Calculated properties

* short-circuited Ti(0001)/Pca2_1-ZrO2(001)/Ti(0001) heterostructure, single-domain film of 8 cation planes, atomically sharp contacts to hcp titanium strained to match it, polarization with respect to the cubic fluorite phase: r2SCAN+rVV10 (remark: this method missed its lab check; includes any change in the interface's bonding) change in the electron barrier on polarization switching (pointing away from the electrode minus toward it) 0.33 eV, effective screening length 0.029 Å
* metal-ferroelectric-metal stack of (001)-oriented P4mm PbZr0.5Ti0.5O3 and Pd(001) electrodes at zero bias, 17-cation-layer film ending in PbO, ordered cation arrangement, fcc Pd coherently strained to the film, monodomain: spin-polarized r2SCAN+rVV10 on geometries relaxed without spin (remark: the same calculation in r2SCAN+rVV10 missed its lab check; an interface reacted; includes any change in the interface's bonding) change in the electron barrier on polarization switching (pointing away from the electrode minus toward it) -0.23 eV
* Pt(111)/wz-Al0.67Sc0.33N(0001)/Pt(111) heterostructure under short-circuit conditions, 8 cation planes thick, ordered alloy with zigzag chains of the rarer cation, fcc Pt strained to fit the film, single domain, with 1/3 F added for each outermost cation at its top interface, at the top electrode: spin-polarized r2SCAN+rVV10 on geometries relaxed without spin (remark: the same calculation in r2SCAN+rVV10 missed its lab check; an interface reacted; includes any change in the interface's bonding) change in the electron barrier on polarization switching (pointing away from the electrode minus toward it) 1.13 eV
* a shorted capacitor of polar (Pca21) HfO2 (111) between Ru(0001) electrodes, 6 cation planes thick, hcp Ru strained to fit the film, abrupt single-domain model, polarization counted from cubic fluorite, with 1 O removed for each outermost cation at its top interface, at the bottom electrode: RPBE on r2SCAN+rVV10 geometries (remark: the same calculation in r2SCAN+rVV10 missed its lab check; includes any change in the interface's bonding) change in the electron barrier on polarization switching (pointing away from the electrode minus toward it) -0.31 eV
* a shorted capacitor of polar (Pca21) Hf0.5Zr0.5O2 (111) between Ru(0001) electrodes, 6 cation planes thick, ordered alloy, hcp Ru strained to fit the film, abrupt single-domain model, polarization counted from cubic fluorite, with Zn in place of all the outermost cations and 1 O removed for each outermost cation at its top interface, at the bottom electrode: LDA on r2SCAN+rVV10 geometries (remark: the same calculation in r2SCAN+rVV10 missed its lab check; includes any change in the interface's bonding) change in the electron barrier on polarization switching (pointing away from the electrode minus toward it) -0.10 eV
* orthorhombic (Pca2_1) Hf0.5Zr0.5O2(001) ferroelectric capacitor with Ta-terminated TaN(111) electrodes at zero bias, 8 cation planes thick, ordered alloy, rock-salt TaN strained to fit the film, abrupt single-domain model, polarization counted from cubic fluorite, with 1/2 O removed and 1/2 F added for each outermost cation at its top interface, at the bottom electrode: RPBE on r2SCAN+rVV10 geometries (remark: the same calculation in r2SCAN+rVV10 missed its lab check; an electrode reconstructed; includes any change in the interface's bonding) change in the electron barrier on polarization switching (pointing away from the electrode minus toward it) -0.85 eV
* short-circuited VN(111)/GaN(0001)/VN(111) capacitor with a wurtzite film and N-terminated electrodes, single-domain film of 8 cation layers, sharp interfaces, rocksalt VN electrodes strained to the film lattice: spin-polarized r2SCAN+rVV10 on geometries relaxed without spin (remark: the same calculation in r2SCAN+rVV10 missed its lab check; an electrode reconstructed; sensitive to spin; includes any change in the interface's bonding) change in the electron barrier on polarization switching (pointing away from the electrode minus toward it) -0.23 eV
* short-circuited Cu(111)/Pca2_1-ZrO2(001)/Cu(111) heterostructure, 8 cation layers, mismatch taken up by straining the fcc Cu, abrupt interfaces, no domain walls, P = 0 taken at cubic fluorite: r2SCAN+rVV10 (remark: this method missed its lab check; includes any change in the interface's bonding) change in the electron barrier on polarization switching (pointing away from the electrode minus toward it) -0.72 eV, effective screening length -0.050 Å